Computed values

gaseous GaMe2(OAc), name: (acetato)dimethylgallium / ωB97M-V without VV10//ωB97X-D3(BJ) (remark: not checked against measurements) / mean electronic polarisability at zero frequency 12.3 Å³
CH₃N(CH₃)CH₂CHN(CH₂)CH₃* dissociation to CH₃N(CH₃)CH₂CN(CH₂)CH₃* + H* on the CoAl(110) surface exposing both Al and Co / rev-vdW-DF2 / C–H distance in the transition state, breaking bond 1.64 Å / imaginary frequency of the transition state (magnitude, rigid slab) 716 1/cm / net atomic Bader charges summed over the adsorbate in the transition state -1.34 e / ZPE correction to Ea,fwd -0.19 eV
gas-phase reaction MnCp2 → MnCp + Cp / a collision-limit estimate on r²SCAN-D4//PBE0-D3(BJ) (remark: not checked against measurements; a ground state's spin is unsure) / upper limit of log10 k∞ (k∞ in s⁻¹) at 200 °C -11.7 / upper limit of log10 k∞ (k∞ in s⁻¹) at 300 °C -6.4 / upper limit of log10 k∞ (k∞ in s⁻¹) at 400 °C -2.7
β-gallium sesquioxide, gallium vacancies, octahedral Ga site, charge -3, no free-carrier scattering, 1e20 defects/cm³ / PBEsol (partly with r²SCAN force constants) + T-matrix and Boltzmann transport (remark: the same calculation in r2SCAN missed its lab check on dopants that give free carriers; the defect's scattering is probably a little low; a lower structure may have been missed; this charge state may not be the stable one) / average phonon-defect scattering rate at 1.5 THz 7.9 ns⁻¹ / average phonon-defect scattering rate at 2 THz 32 ns⁻¹ / average phonon-defect scattering rate at 3 THz 130 ns⁻¹ / average phonon-defect scattering rate at 4 THz 130 ns⁻¹ / average phonon-defect scattering rate at 6 THz 160 ns⁻¹
Ru(hfac)(CO)2 adsorbed on Ru(0001), hfac: hexafluoroacetylacetonate / rev-vdW-DF2 / net Bader charge of the adsorbate -1.42 e / adsorption-induced work function shift Δφ for a surface area of 1.59 nm² per adsorbate 0.37 eV / highest harmonic wavenumber of the adsorbate 3050 1/cm
amorphous InGaZnO4 of low density (4.75 g/cm³), O atom (bonded to 1 In and 2 Zn; 3.30 Å from the defect) at interstitial H (charge -1; as H on metal; nearest metals In at 1.9 Å, Zn at 1.9 Å, In at 2.3 Å, Ga at 3.1 Å and In at 3.3 Å) / r2SCAN meta-GGA (remark: not checked against measurements; a learned potential made the glass; usually not the lowest form at this charge; includes a lasting rearrangement of the glass; without the cell's charged background, about 0.2 eV higher per unit of positive charge; with the core hole its sign may differ) / initial-state O 1s core-level binding energy shift relative to the O average in the defect-free film -0.55 eV / O 1s binding energy shift without final-state effects, relative to the same atom in the absence of the defect -0.24 eV
As dangling bond (backed by two Ga and one As) near the interface of Al2O3 on As-terminated GaAs(001), 1.2 Å into the GaAs from interface 1, the upper As-terminated (001) face of GaAs against Al2O3, total charge 0, reaction: As• + H2 → As-H + H / r²SCAN+rVV10 (remark: one path at one site in one model; a route with other bond changes is lower; the released atom ends up bonded, not free; not checked against measurements) / ΔE‡ (forward) 0.74 eV / energy of the transition state relative to the final state 0.49 eV
bare W(110), reaction H2O → OH* + H* (dissociative adsorption), 1.13 nm² cell / r²SCAN+rVV10 / qB(reacting O, TS) -1.23 e / qB(reacting H, TS) 0.28 e
boron-doped 4H-SiC (P6_3mc) with [B_Si] = 7.6×10²⁰ cm⁻³ (1.56% of that sublattice), periodic array of neutral dopants, site beside 4 C (hexagonal), at the undoped r2SCAN lattice, site symmetry 3m / r2SCAN meta-GGA (remark: not checked against measurements; another form is close in energy, and other methods may prefer it) / mean nearest-neighbour distance of boron 1.769 Å / shortest B nearest-neighbor distance 1.769 Å / largest distance from B to a nearest neighbor 1.771 Å / B off-center displacement 0.00 Å / mean nearest-neighbour distance at the substitution site in the pristine host 1.888 Å / mean linear strain ε_lin if the fixed-cell constraint were released -0.158 %
*TaCl₅ + *H → *TaCl₄ + *HCl step over N-terminated ε-phase TaN(10-11) / r²SCAN+rVV10//rev-vdW-DF2 (remark: the same calculation in rev-vdW-DF2 missed its lab check; a much lower path may exist; probably too high; only an estimate, as no saddle converged; a reactant or product has no intact minimum) / reaction barrier referenced to the separately adsorbed reactants 2.35 eV
w-GaN:Lu with Lu at 25% of cation sites, stress-free, one quasi-random Ga36Lu12N48 cell, lowest unconstrained path found for polarization reversal in 48 formula units / r²SCAN+rVV10 / volume per cation at the transition state 25.40 Å³ / c/a ratio at the saddle point 1.591 / calculated band gap (at the transition state) 2.12 eV
gaseous WF5(NH2), name: amidopentafluorotungsten / PBE0-D3(BJ)//ωB97X-D3(BJ) (remark: not checked against measurements) / ionisation energy (vertical) 11.45 eV / adiabatic ionization potential 10.20 eV / EA_v 2.10 eV / adiabatic electron affinity Eea 2.55 eV / vertical photodetachment energy of the anion 3.10 eV
conversion of adsorbed MoF₆ and adsorbed boron into adsorbed MoF₅ and adsorbed BF on Mo(321) / harmonic transition-state theory on rev-vdW-DF2 (remark: this method missed its lab check on barriers; only an estimate, as no saddle converged; a reactant or product has no intact minimum) / log10(k_rev/s⁻¹) at 300 °C, per site at unit coverages -13.9
gas-phase reaction e + SiH₂(OH)₂ → OH⁺ + SiH₂(OH) + 2e / B2GP-PLYP-D3(BJ)//ωB97X-D3(BJ) (remark: not checked against measurements) / thermochemical threshold at 0 K 18.49 eV
aqueous-phase reaction of OH⁻ with SiH(SiH₃)₂-SiH₃ (Si cluster model) that breaks the Si-Si bond, 3 further explicit waters, etchant at 1 mol/L, associative path / ωB97M-V/SMD//B3LYP-D4 (remark: this method missed its lab check) / free energy of the pre-reaction complex with respect to the isolated reactants at 25 °C 33.9 kJ/mol / Gibbs free energy of the first transition state (Si-O bond formation) relative to the separated reactants at 25 °C 50.6 kJ/mol / free energy of intermediate 1 (adduct) at 25 °C with respect to the separated reactants 34.3 kJ/mol / Gibbs free energy ΔG at 25 °C of the second transition state, in which the Si–Si bond breaks, referenced to infinitely separated reactants 63.8 kJ/mol / ΔG of the second intermediate vs. separated reactants (bond broken, new group bound to the center, 25 °C) 44.6 kJ/mol / free energy of the H-transfer transition state TS3 relative to the isolated reactants at 25 °C 47.0 kJ/mol
free-standing HfO₂ slab (parent phase: monoclinic P21/c, orientation: (110), cation layers: 8), with 1 × (O replaced by 2 F) on each face per 38 Å² cell / r²SCAN on r²SCAN+rVV10 geometries (remark: not checked against measurements) / surface formation energy (mean of both faces, relative to the crystal and free HF and H2O at 0 K) 0.42 J m-2 / relative energy (references: monoclinic P21/c bulk, free HF and free H₂O, 0 K) 123.9 meV per cation / formation energy of the F-substituted slab from the clean slab and HF with loss of H₂O, per O replaced by 2 F (negative if favourable) -2.939 eV / absolute value of the vacuum-level discontinuity across the film 0.00 eV
orthorhombic CdPdCa (space group #62), r2SCAN structure, axes b < a < c / r²SCAN + Boltzmann transport with a constant mean free path (remark: this method missed its lab check; a component's sign depends on the scattering that is assumed) / ordinary RH at 295 K (H ∥ a, low-field limit, negative if electron-like) -0.490 ×10⁻¹⁰ m³/C / ordinary low-field Hall coefficient RH for B ∥ b at 295 K (negative for electrons) -2.85 ×10⁻¹⁰ m³/C / ordinary Hall coefficient R0 in the low-field limit (T = 295 K, H ∥ c, negative for electrons) -1.61 ×10⁻¹⁰ m³/C / directionally averaged low-field Hall coefficient R0 at T = 295 K -1.65 ×10⁻¹⁰ m³/C
HCHO* dissociation to CH₂* + O* on the Al₃Sc(111) surface exposing both Al and Sc / rev-vdW-DF2 / C–O distance in the transition state, breaking bond 1.88 Å / imaginary frequency of the transition state (magnitude, rigid slab) 571 1/cm / net atomic Bader charges summed over the adsorbate in the transition state -1.94 e / ZPE correction to Ea,fwd -0.08 eV
removal of SiH₃ from gaseous Ir(SiH₃)(CO) to leave Ir(CO) / B2GP-PLYP-D3(BJ)//ωB97X-D3(BJ) (remark: not checked against measurements; includes a large, rough spin-orbit shift) / bond dissociation energy at 0 K 3.02 eV
gas-phase reaction SiCl3(CH2CH2CH3) + cyclo[NHSiH2NHSiH2] → SiCl2(CH2CH2CH3)(NHSiH2NHSiH2Cl), second reactant: a molecular model of a silazane ring of two Si; surface modeled: silicon nitride / r²SCAN-D4//ωB97X-D3(BJ) (remark: not checked against measurements; a structure keeps a stray imaginary mode; part of the path wasn't followed, so the barrier may be higher) / activation enthalpy at 298 K relative to the separated reactants on the singlet surface 31.9 kJ/mol
tetragonal Al₃Ru₂ (space group #139), random distribution of interstitial oxygen, 6.0 per 100 lattice sites, atoms at rest, averaged over directions / LDA + Kubo-Greenwood on PBEsol geometries (remark: not checked against measurements; over 15% unsure, as the sampled cells differ; a cell changed shape, which a film might not allow) / residual resistivity ρ0 85.2 μΩ cm / ρ_res/c (c = defect concentration) 14 μΩ cm per % of sites
gas-phase dissociation MoCl3(OMe) → MoCl2(OMe) + Cl / ωB97M-V//ωB97X-D3(BJ) (remark: not checked against measurements) / bond dissociation energy at 0 K 3.33 eV
B2 nickel monoaluminide, Al-site Li / r2SCAN meta-GGA (remark: not checked against measurements) / one third of the trace of the isotropic elastic dipole tensor, Tr(P)/3 (positive if the defect expands the lattice) -1.8 eV
substrate-free ZrO₂ film 7 cation layers thick, cut parallel to the (100) plane of the tetragonal P42/nmc crystal, indexed on a 3.6 × 3.6 × 5.2 Å cell, bare / r²SCAN+rVV10 (remark: this method missed its lab check) / (d_1,2 − d_bulk)/d_bulk for cation planes numbered from the surface (mean over both sides of the slab) -29.4 % / (d_2,3 − d_bulk)/d_bulk for cation planes numbered from the surface (mean over both sides of the slab) 23.0 % / (d_3,4 − d_bulk)/d_bulk for cation planes numbered from the surface (mean over both sides of the slab) -5.4 %